ωB97M-V/SMD//B3LYP-D4 predicts that aqueous Si-Si bond cleavage of SiF2-Si by F⁻ plus NH4⁺, ten-atom silicon cage capped with H, edge site, as on the (100) face (cluster model) (3 more waters included explicitly, 1 mol dm⁻³ etchant with its components already associated, proceeds associatively) (remark: this method missed its lab check) has a free energy of the product complex with respect to the isolated reactants at 25 °C of -112.3 kJ mol⁻¹.
r2SCAN meta-GGA gives KTaO3 [Pm-3m] (cubic perovskite structure, in tension along [110], other stresses relaxed) (remark: run without spin, though a magnetic state lies lower at the highest stress; past the first instability in r2SCAN) a lowest phonon frequency at 1% tensile strain (small-supercell wavevectors, translational modes excluded, negative if imaginary) of -1.73 THz, a lowest phonon frequency at 2.5% tensile strain (small-supercell wavevectors, translational modes excluded, negative if imaginary) of -3.48 THz, a lowest phonon frequency at 5% tensile strain (small-supercell wavevectors, translational modes excluded, negative if imaginary) of -5.46 THz, a lowest phonon frequency at 7.5% tensile strain (small-supercell wavevectors, translational modes excluded, negative if imaginary) of -7.08 THz, a lowest phonon frequency at 12.5% tensile strain (small-supercell wavevectors, translational modes excluded, negative if imaginary) of -10.58 THz and a lowest phonon frequency at 20% tensile strain (small-supercell wavevectors, translational modes excluded, negative if imaginary) of -14.78 THz.
rev-vdW-DF2 predicts that dissociation of adsorbed C2H2 into 2 CH* on Al/Co-terminated CoAl(110) precovered with 7.7 Al(CH3) nm⁻² (lateral cell area: 0.91 nm²) (remark: not checked against measurements) has a ΔE_rxn (species adsorbed separately) of 0.46 eV.
RPBE on rescaled r2SCAN geometries predicts that F trapped at a vacancy in Nb [Im-3m] (F next to 5 Nb) (remark: not checked against measurements) has an interstitial F–vacancy binding energy without zero-point correction (positive = attractive) of 1.73 eV and an Eb(F–vacancy) for interstitial F (positive = bound, incl. r²SCAN ZPE) of 1.74 eV.
CCSD(T)//ωB97X-D3(BJ) predicts that the gas-phase dissociative ionization e⁻ + WMe6 → WMe5⁺ + CH3 + 2 e⁻ (remark: not checked against measurements) has a reaction threshold energy from thermochemistry at 0 K of 8.19 eV.
RPBE ΔSCF on r2SCAN+rVV10 geometries gives an F atom (bonded to Ta; one of 3 alike) of intact adsorbed TaF5 on bare Rh(111) (coverage 1.01 per nm²) (remark: not checked against measurements) a ΔEB(F 1s) + Φ(adsorbate-free surface), relative to the average over 5 F bonded to Ta in gaseous TaF5 of -3.57 eV.
PBEsol on HSE06 geometries gives the Rh_Ge defect in tetragonal GeO2 (charge 0, spin 1/2, about D2h symmetry, nucleus: O with 3 Ge at 1.88 to 1.91 Å, 3.93 Å from the atom with the most spin, mean of 8 alike) an isotropic part of the ¹⁷O hyperfine tensor of -0.66 MHz, an A_dip(¹⁷O) (A∥ = A_iso + 2A_dip) of -0.79 MHz, a nuclear quadrupole coupling constant of ¹⁷O of 7.76 MHz and a net spin within the atom's Voronoi cell of 0.004 electrons.
DFT-LDA predicts that perovskite-phase BaZrO3 with 1 zinc substituted for zirconium and 1 oxygen vacancy for every 8 formula units (most stable configuration found, fully relaxed, monoclinic Cm, pseudocubic a ≤ b ≤ c) (remark: not checked against measurements; the cell is polar, so this may be a frozen ferroelectric's response; includes local shifts around the defects) has a point-charge polarization with formal ionic charges of 5.5 μC/cm².